Computed values

vdW-DF2 predicts that Pd3In4 (R-3m) has a mean atomic volume of 24.7 A^3/atom.
r2SCAN meta-GGA gives Co5Pd2Ni5 (C2/m) (-2% biaxial strain in the (010) plane) an electronic density of states near the Fermi level (within about 0.4 eV) of 0.855 states/eV per atom, a spin polarization near EF of -68.78 %, a largest atomic spin magnetic moment of 2.020 μ_B, an energy relative to the unstrained structure of 8.946 meV atom⁻¹ and an avg. in-plane stress (+ = tension) of -6.467 GPa.
As measured, PuSb (Fm-3m) has an ordered moment of 0.63 μB (for Pu). DFT-LDA predicts that plutonium monoantimonide (P63/mmc) has an electronic density of states near the Fermi level (within about 0.2 eV) of 3.464 states/eV per atom, a mean Fermi speed of 0.532 10⁵ m/s, a spin polarization near EF of 97.08 %, a largest atomic spin magnetic moment of 5.017 μ_B and an energy relative to the Pm-3m phase of 107.2 meV atom⁻¹.
PET-OMat-S (machine-learned potential) gives LiTiSe2 (R-3m) an E_form of -1.20 eV/atom.
r2SCAN meta-GGA predicts that IrCo2Ni2 (P4/n) has a mean atomic volume of 11.6 A^3/atom.
WC gives MgLa2Co2 (Cmmm) (+2.4% uniaxial strain along [001]) a net magnetic moment μ of 0.27 μB per atom.
rMS-RPBEl predicts that TiPt2Al (P4/mmm) has a mean atomic volume of 14.7 A^3/atom.
r2SCAN meta-GGA predicts that CsRbLiSb (P21/m) has a calculated direct band gap of 1.424 eV.
PET-OMAD-S (machine-learned potential) predicts that Mg2Sc2Ti (I4/mmm) (+1.5% shear strain between [001] and [110]) (remark: doubtful: it relaxed to a cell whose proportions differ from the given one's by over 8%) has an energy relative to the unstrained structure of 0.662 meV atom⁻¹ and a shearing stress of 0.661 GPa.
revPBE0 predicts that Ag2FeCuP2O8 (P-4) (+3% uniaxial strain along [001]) (remark: doubtful: it relaxed to a cell whose proportions differ from the given one's by over 8%) has a net magnetic moment μ of 0.36 μB per atom.
r2SCAN meta-GGA predicts that CaYAg2Ga4 (Amm2) (-3% uniaxial strain along [100]) has an a-axis lattice constant of 6.433 Å, a unit-cell edge length b of 4.600 Å, a unit cell dimension c of 10.44 Å, a calculated density of 6.707 g/cm^3, a mean nearest-neighbour (NN) spacing of 2.703 Å and a minimum first-shell coordination distance d_min of Y of 3.017 Å.
DFT (PBEsol) gives Rb5RhSeO2 (P4/mmm) a polycrystalline shear modulus in the Voigt-Reuss-Hill approximation of 10.61 GPa, a Hill-averaged Young's modulus of 27.53 GPa, an elastic stiffness constant C11 of 41.33 GPa, an elastic stiffness constant C12 of 7.20 GPa, an elastic stiffness constant C13 of 12.89 GPa and an elastic stiffness constant C33 of 60.61 GPa.
DFT (PBEsol) gives Li3BiO4 (I-43m) a median energy of optical excitations of 6.299 eV.
In the lab, Fe1.5Ge (alloy, Ni2In type, P63/mmc) shows a saturation moment per atom of 0.84 μB. HSE06 hybrid DFT predicts that Fe3Ge2 (R-3m) (spins 120° order) has a net magnetic moment μ of 0.00 μB per atom.
rVV10 predicts that C4H6Cl10Si4 (P-1) (at 2 GPa) has a direction-averaged hole mass mh (harmonic mean) of 1.616 m₀.
HSE06 hybrid DFT gives Au2SbSe (R-3m) an electronic density of states near the Fermi level (within about 0.2 eV) of 0.354 states/eV per atom and a mean Fermi speed of 8.786 10⁵ m/s.